DFT results

With DFT (r2SCAN), we obtain for TmHfN2 (space group R-3m) a bulk modulus of 236 GPa.
Calculations on Fe<sub>5</sub>Pt<sub>2</sub> (space group I4/mmm) with DFT (r2SCAN) yield a volume of 12.9 Å³ per atom.
Calculations on CsRb<sub>3</sub>Cd<sub>4</sub>Cl<sub>12</sub> (space group Im-3) with r2SCAN+rVV10 yield a density of 3.80 g/cm³, an energy above competing phases of 13 meV/atom and a cohesive energy of 3.02 eV/atom.
Calculations on KLaAuAs (space group P4/mmm) with r2SCAN+rVV10 yield a formation energy of -0.81 eV per atom.
Calculations on a (01-12)-oriented surface of Ba<sub>2</sub>Cu<sub>2</sub>Te (space group R-3m) with DFT (r2SCAN) yield a work function of 3.15 eV.
Calculations on Ca<sub>7</sub>CuV<sub>4</sub>O<sub>12</sub> (space group P3m1) with hybrid DFT (HSE06) yield a magnetic moment of 0.00 μB per atom.
With DFT (r2SCAN), we obtain for NaRh<sub>3</sub>GeO<sub>8</sub> (space group R-3m) a magnetic moment of 0.00 μB per atom.
With HSE06+D3, we obtain for TlBi<sub>2</sub>B<sub>5</sub>O<sub>12</sub> (space group Pnma) a magnetic moment of 0.00 μB per atom.
Calculations on FeGaBSe<sub>4</sub> (space group I-4) with DFT (r2SCAN) yield a bulk modulus of 53 GPa.
With r2SCAN+rVV10, we obtain for Sr<sub>4</sub>LaAsSe<sub>4</sub> (space group I4/m) a formation energy of -2.23 eV per atom.
Calculations on Ba<sub>3</sub>ZnO (space group I4/mcm) with DFT (r2SCAN) yield a formation energy of -1.16 eV per atom.
Calculations on strontium orthostannate (space group Pbam) with RPBE yield an adsorption energy of H by RPBE of -0.03 eV.
Calculations on Ba<sub>3</sub>In<sub>2</sub>Sn<sub>2</sub>Br<sub>2</sub> (space group P6<sub>3</sub>/mmc) with r2SCAN+rVV10 yield a shear modulus of 18 GPa and a Young's modulus of 45 GPa.
With r2SCAN+U, we obtain for Zn<sub>2</sub>Fe<sub>3</sub>RhO<sub>8</sub> (space group R-3m) a shear modulus of 67 GPa and a Young's modulus of 180 GPa.
Calculations on Cd<sub>2</sub>TeI<sub>2</sub> (space group I-4m2) with r2SCAN+rVV10 yield a shear modulus of 8 GPa and a Young's modulus of 20 GPa.
With hybrid DFT (HSE06), we obtain for Li<sub>3</sub>In<sub>3</sub>SiTe<sub>4</sub>Se<sub>4</sub> (space group Pc) a calculated least direct gap of 2.29 eV and a calculated band gap with spin-orbit coupling of 2.02 eV.
With derived from HSE06, and from the study of self-trapping (r2SCAN+rVV10, with the carrier's self-interaction removed), we obtain for Rb2TeCl4 (space group I4/mmm) a calculated band gap less the depth of the self-trapped hole's level of 1.69 eV.
With r2SCAN+U, we obtain for Ba7NiFe8As16O44 (space group Pm) a formation energy of -1.89 eV per atom.
Calculations on In<sub>9</sub>RhTe<sub>8</sub> (space group R-3) with r2SCAN+rVV10 yield a volume of 28.4 Å³ per atom.
With DFT (r2SCAN), we obtain for CsGd<sub>2</sub>Ru<sub>6</sub>Si<sub>4</sub>As<sub>2</sub> (space group I4/mmm) a formation energy of -0.81 eV per atom.
Calculations on the (11-20) surface of wurtzite MgTe (space group P63mc) with DFT (r2SCAN) yield a surface energy of 0.35 J/m².
With hybrid DFT (HSE06), we obtain for Ba<sub>2</sub>PtSi<sub>2</sub>O<sub>7</sub> (space group P-42<sub>1</sub>m) a calculated least direct gap of 3.59 eV.
With hybrid DFT (HSE06), we obtain for ZnGeO3 (space group C2/c) a complexity factor of the electrons in HSE06 of 1, an electron mass in HSE06, in the lightest direction of 0.29 mₑ, an electron mass in HSE06, in the heaviest direction of 0.33 mₑ, a least vertical distance from the electrons' band to the next, near its edge, in HSE06 of 2.99 eV, an assured complexity factor of the electrons in HSE06 of 1 and an assured density-of-states mass of the electrons in HSE06 of 0.31 mₑ.
Calculations on KZr14S12 (space group Cmmm) with DFT (r2SCAN) yield a formation energy of -1.59 eV per atom.
With hybrid DFT (HSE06), we obtain for Ba5AgSi2O (space group I4/mcm) a calculated band gap of 0.00 eV.
Calculations on Mg10(CN2)9BrCl (space group P-3m1) with r2SCAN+rVV10 yield a volume of 11.7 Å³ per atom.
Calculations on Ti2BC (space group C2/m) with DFT-LDA yield a bulk modulus of 221 GPa.
Calculations on a (210)-oriented surface of Mg<sub>3</sub>GeN (space group Pm-3m) with DFT (r2SCAN) yield a surface energy of 1.00 J/m².
With DFT (PBEsol), we obtain for Rb<sub>2</sub>SrB<sub>3</sub>CN<sub>2</sub> (space group C2) a magnetic moment of 0.00 μB per atom.
Calculations on BaCu<sub>9</sub>Al<sub>4</sub> (space group Ima2) with DFT (r2SCAN) yield a volume of 14.9 Å³ per atom.
Calculations on ThZrSb (space group P4/nmm) with DFT (r2SCAN) yield a shear modulus of 40 GPa and a Young's modulus of 106 GPa.
Calculations on ThMo2O8 (space group P4/mcc) with DFT (r2SCAN) yield a magnetic moment of 0.00 μB per atom.